First-principles data

HSE gives vanadium at the Sn position (6-fold site) in Sn<sub>3</sub>Pt<sub>2</sub> (P6<sub>3</sub>/mmc, no. 194) (dopant: V, 16.7%) an electronic DOS in a window of about ±0.4 eV centered on the Fermi energy of 0.387 states/eV per atom, a spin polarization ratio near the Fermi energy of 2.72 %, a total spin magnetic moment of the cell of 2.551 μB and a largest on-site spin moment of 2.597 μB.

optB88-vdW gives Mn<sub>6</sub>GeGa (Amm2, no. 38) (remark: doubtful: it includes the strain energy of another functional's geometry) a formation enthalpy of -0.01 eV/atom.

r²SCAN predicts that Nb at the Ti position (Nb<sub>Ti</sub>) in Al<sub>4</sub>ZnNi<sub>2</sub>Ti (I4/mmm, no. 139) (on 1 of 4 sublattice sites) has a lattice constant a of 3.919 Å, a unit-cell parameter c of 14.11 Å, a mean dopant–neighbour distance over the 12 closest atoms of 2.798 Å and a relative change in volume per atom of 0.114 %.

r²SCAN+rVV10 gives Ru2CoNi2Al3 (R3m) an electronic DOS in a window of about ±0.4 eV centered on the Fermi energy of 0.520 states/eV per atom, a spin polarization ratio near the Fermi energy of -38.18 % and a largest on-site spin moment of 2.181 μB.

GGA-PBEsol predicts that W at the Nb position (W<sub>Nb</sub>) in Ir<sub>2</sub>Nb<sub>2</sub>Mg (P4/mbm, no. 127) (on 1 of 12 sublattice sites) has an electronic DOS in a window of about ±0.4 eV centered on the Fermi energy of 0.617 states/eV per atom.

GGA-PBEsol predicts that a neutral vacant Si site (Va<sub>Si</sub>) (site 3 of 8) in Si<sub>2</sub>CGe (Cm, no. 8) (48-atom simulation cell) has an electronic DOS in a window of about ±0.4 eV centered on the Fermi energy of 0.210 states/eV per atom.

MS1 predicts that a neutral vacant Au site (Va<sub>Au</sub>) (4-fold site) in Al<sub>4</sub>Au<sub>3</sub>Sr<sub>2</sub>Sb (P-4m2, no. 115) (30-atom simulation cell) has an electronic DOS in a window of about ±0.4 eV centered on the Fermi energy of 0.373 states/eV per atom.

GGA-PBEsol gives MoTa<sub>2</sub>Si<sub>2</sub> (P4/mbm, no. 127) a formation enthalpy of -0.54 eV/atom.

HISS gives a (10-10)-oriented surface of β-strontium cyanamide (4.6 Å thin film) a valence band maximum below the vacuum level of 5.44 eV.

r²SCAN predicts that the (001) surface of Sc4FeBi (C2/c) (7.7 Å film) has a surface energy γ of 1.36 J m⁻².

GGA-PBEsol gives a (110)-oriented surface of BiAu<sub>2</sub>Mg (P4/mmm, no. 123) (9.7 Å thin film) a surface energy γ of 0.67 J m⁻².

PET-OMat-S (machine-learned potential) gives LaAuZn2Ge (I4mm) (remark: without LO-TO splitting) a top zone-centre optical mode of 194 1/cm.